MnNi₃ (space group I4/mmm), (100)-oriented surface, 5.2 Å thin film / BEEF-vdW (remark: not the ground state) / DOS within ~0.2 eV of EF: 1.261 states/eV per atom / spin polarisation of the electronic states near the Fermi level: -40.08 % / maximum local spin moment: 3.769 μ_B
TaAsO₅, thin film exposing the (100) face, thickness ≈ 10 Å, indices referred to the ordered cell, S substituted for the outermost O / GGA-PBEsol (remark: doubtful) / theoretical minimum direct energy gap: 1.338 eV
Y₃Sc₃In₂N₈ (space group P2/m) / optB88-vdW (remark: doubtful: it includes the strain energy of another functional's geometry) / formation energy per atom: -1.67 eV atom⁻¹
HgCoC₄N₄S₄ (space group C2), Coᵢ (q = 0) center, 28 atoms/cell / r²SCAN / max. displacement of host atoms: 0.691 Å
Co8Cu (space group I4/mmm), (001) surface, 7.0 Å film / BEEF-vdW / WF: 4.74 eV
CsCl-type RuAl, Pb_Ru center, site fraction 1/16 / r2SCAN+rVV10 / DOS within ~0.4 eV of EF: 0.581 states/eV per atom
L12 Au₃Cu / r2SCAN+D3(BJ)-ATM / DOS within ~0.4 eV of EF: 0.279 states/eV per atom
NbWMo (space group I4mm), (110)-oriented surface, 11.2 Å thin film / r²SCAN / WF: 4.52 eV
eulytite-type Bi₄Ge₃O₁₂, Ru_Bi center, site fraction 1/8 / GGA-PBEsol / ΔE_sub: 3.67 eV
Ni3ZnC (space group Pm-3m) / r2SCAN+rVV10 / DOS within ~0.4 eV of EF: 0.677 states/eV per atom
hexagonal Mg₃BN₃, Au_B center, site fraction 1/6 / GW (G₀W₀@r2SCAN) / theoretical largest energy gap near the Fermi level: 1.259 eV / theoretical energy gap between occupied and unoccupied states: 1.161 eV
ScTaN₂ (space group P6₃/mmc) / r²SCAN / formation energy per atom: -1.89 eV atom⁻¹
Ti2CrIr (space group Fm-3m), (110) surface, 8.6 Å film / mBEEF / DOS within ~0.2 eV of EF: 0.749 states/eV per atom / spin polarisation of the electronic states near the Fermi level: -39.50 % / maximum local spin moment: 3.715 μ_B
tau-Co₂₀Al₃B₆, Se_B center, site fraction 1/6 / r2SCAN+rVV10 / ΔE_sub: 2.15 eV
L12 Pd₃Sn (space group Pm3̄m) / SOGGA / theoretical energy gap between occupied and unoccupied states: 0.000 eV
CdSO₄ (space group Cmcm), N_O center (2-fold site), site fraction 1/24 / EV93 / total spin magnetic moment of the cell: 1.002 μ_B / maximum local spin moment: 0.539 μ_B
1T-HfTe₂ (space group P3̄m1), Sr_Hf center, site fraction 1/9 / vdW-DF-C09 (remark: doubtful: it includes the strain energy of another functional's geometry) / ΔE_sub: 0.07 eV
FePt₃ (space group P4/mmm), Ti_Pt center (site 2 of 2), site fraction 1/24 / r²SCAN / DOS within ~0.4 eV of EF: 0.664 states/eV per atom / spin polarisation of the electronic states near the Fermi level: 2.70 % / total spin magnetic moment of the cell: 0.835 μ_B / maximum local spin moment: 3.521 μ_B
Pb₂HgS₂I₂ (space group C2/m) / r2SCAN+SOC (remark: doubtful) / hole effective mass (harmonic mean over directions): 4.762 mₑ
Hf6GeAs2 (space group P31m), Ti substituting for Hf (12-fold site), 1 in 18 / r²SCAN / ΔE_sub: -0.27 eV
CaY₃Pt₈ (space group P3m1), Ir_Pt center (site 2 of 4), site fraction 1/24 / HSE / ΔE_sub: 0.80 eV
Ba₂TiNbO₆ (space group P4/mmm) / r²SCAN / average volume per atom: 13.3 A^3/atom
ordered InP₀.₂₅As₀.₇₅ (space group Pmn2₁) / GGA-PBEsol / average volume per atom: 27.5 A^3/atom
ordered Mg₀.₅Zn₀.₅Te₀.₂₅Se₀.₇₅ (space group Cm) / GGA-PBEsol / theoretical energy band gap: 0.88 eV